Calculated properties

With HSE06-D3//r²SCAN+rVV10, we obtain for CoCp2 adsorbed on bare In0.5Ga0.5As(110) (coverage 0.69 per nm², intact) (remark: the same calculation in r2SCAN+rVV10 missed its lab check; the alloy is an ordered stand-in) an Ead (negative values indicate attraction to the surface) of -1.07 eV.
With r²SCAN+rVV10, we obtain for a bilayer of MoSSe (Se-Mo-S from the bottom) on MoSSe (S-Mo-Se from the bottom) sliding from AbA BcB to AbA CaC stacking (at 8 GPa vertical pressure, sites listed from the bottom up, capitals for anions) (remark: not checked against measurements) an ideal interlayer shear strength of 1665 MPa, a 2D elastic stiffness c11 (single layer) of 132.2 N/m and a 2D elastic stiffness c12 (single layer) of 31.5 N/m.
Calculations on the reaction Rh(C2H4)2(Cp)* → Rh(C2H4)2* + (Cp)* on Rh(211) precovered with 7.9 NH per nm² (1.78 nm² cell) with harmonic transition-state theory on r²SCAN+rVV10//rev-vdW-DF2 (remark: the same calculation in rev-vdW-DF2 missed its lab check on clean surfaces' barriers; any barrier to entering the layer is left out; the slab's lower magnetic state isn't used; may be too fast, as any rise to the separated fragments isn't counted) yield a decadic logarithm of the reactive sticking coefficient at 300 °C in the absence of blocking by the layer of -2.9.
Calculations on an O atom (bonded to 3 In and 1 Zn; 3.54 Å from the defect) at interstitial H (charge +1; as a hydroxyl; nearest metals Zn at 2.4 Å, In at 2.5 Å, In at 2.6 Å, In at 2.7 Å and In at 3.0 Å) in a-In–Ga–Zn–O with cation ratio In:Ga:Zn = 5:1:6 with r2SCAN meta-GGA (remark: not checked against measurements; a learned potential made the glass; the structure isn't a minimum in HSE06; without the cell's charged background, about 0.2 eV higher per unit of positive charge; with the core hole its sign may differ) yield an O 1s BE shift (initial state only) vs. mean O BE of the defect-free film of -0.01 eV and a change in the atom's initial-state O 1s binding energy on introducing the defect of 0.24 eV.
With r2SCAN meta-GGA, we obtain for an In atom (bonded to 5 O; 2.61 Å from the defect) at an O vacancy with two H 3.6 and 3.9 Å away (charge +2; as one H on metal and a hydroxyl; the missing O was bonded to 1 In and 3 Zn; the metals nearest to the vacant site are Zn at 1.7 Å, Zn at 2.2 Å, Zn at 2.2 Å, In at 2.5 Å and Zn at 3.0 Å) in a-In–Ga–Zn–O with cation ratio In:Ga:Zn = 2:1:3 (remark: not checked against measurements; a learned potential made the glass; without the cell's charged background, about 0.2 eV higher per unit of positive charge; with the core hole its sign may differ) an In 1s BE shift (initial state only) vs. mean In BE of the defect-free film of 0.11 eV and a change in the atom's initial-state In 1s binding energy on introducing the defect of 0.80 eV.
With r²SCAN+rVV10, we obtain for the etch step (*O)SiF3 + HF(g) + NH3(g) → *OH + NH3(g) + SiF4(g) (HF breaking the last Si-O back bond, with NH3 as the proton's relay; once the site has reacted with 1 HF) on OH-covered amorphous SiO2 (4.1 nm⁻²) (initial bond lengths at one Si site: Si–F 1.56, 1.57, 1.57 Å, Si–O 1.59 Å, cell area 1.45 nm²) (remark: not checked against measurements; a better way to the gas may need less; one patch of a glass that a learned potential made; one site of one small amorphous model; the product is barely a minimum; the surface is metastable, as it has a lower form) a total desorption energy of both gaseous products of 1.19 eV.
With r²SCAN-D4//ωB97X-D3(BJ), we obtain for the gas-phase ligand exchange VOCl3 + SiH(CH3)3 → VH(O)Cl2 + SiCl(CH3)3 (remark: not checked against measurements) an activation enthalpy at 298 K relative to the separated reactants on the singlet surface of 71.1 kJ/mol.
With ωB97X-D3(BJ), we obtain for the transition state of the gas-phase reaction Ru(C2H5)Cp(CO)2 + Si(NH2)(OSiH3)3 → Ru(NHSi(OSiH3)3)Cp(CO)2 + C2H6 (singlet path, step 3 of 3; second reactant: a molecular model of an amino group on oxide; surface modeled: silicon oxynitride) a H-C internuclear distance for the bond formed in going from reactants to products of 1.10 angstrom and a bond order (Mayer) of the H–C bond formed on going from reactants to products of 0.96.
With r²SCAN+rVV10, we obtain for a surface O atom (bonded to 2 Ta, and to Al of the adsorbate; 1.7 Å below the adsorbate-free surface's top heavy atom) beside the adsorbed product of the step O-H* + AlMe2(OiPr) → O-AlMe(OiPr)* + CH4 on a-Ta2O5 with OH coverage of 4.7 nm⁻² (adsorbed at an areal density of 0.79/nm²) (remark: one small patch, and a learned potential made the glass; the surface is metastable, as it has a lower form; the product may have lower forms) an O-Ta bond length (min) of 2.03 angstrom, a longest O–Ta bond of 2.08 angstrom and a bond length between surface O and adsorbate Al of 1.84 angstrom.
With rev-vdW-DF2, we obtain for substitutional Rh on a top-layer site of the ferromagnetic Ni(100) surface a Rh height above the topmost atoms of the clean surface of 0.14 angstrom, a Rh offset from the lattice site of 0.14 angstrom, a d_min(Rh–Ni) of 2.50 angstrom, an AIM atomic charge q_Rh of -0.22 e, a magnetic moment change of the slab of 0.4 μB and a maximum displacement of the host atoms of 0.03 angstrom.
Calculations on a Ga atom (bonded to 4 O; 3.68 Å from the defect) at an O vacancy (charge +2; the missing O was bonded to 3 Ga; nearest metals Ga at 2.3 Å, Ga at 2.3 Å, Ga at 2.5 Å, Ga at 3.1 Å and Ga at 3.1 Å) in Ga2O3 with an amorphous structure with HSE06 on r²SCAN geometries (remark: such values missed their lab check; a learned potential made the glass) yield a ⁷¹Ga quadrupolar coupling constant C_Q of -18.1 MHz.
With r²SCAN on HSE06 geometries, we obtain for Al on Hf's site next to Ta on Hf's site in monoclinic HfO2 (P21/c) (charge +1, spin 1/2, about C1 symmetry, nucleus: O with 1 Al at 2.08 Å and 2 Hf at 2.28 to 2.31 Å, with the most spin) (remark: a lower, rearranged state exists; in a test radical the isotropic part was over 25% off the all-electron value) an isotropic hyperfine parameter a for ¹⁷O of -94.8 MHz and an A_dip(¹⁷O) (A∥ = A_iso + 2A_dip) of -115 MHz.